Calculated properties

crystal  space group  method  energy of mixing from In2B2As3Sb and Ga2B2As3Sb in the Cm structure [meV/atom]
InGa3B4As6Sb2  P1  r2SCAN  1.108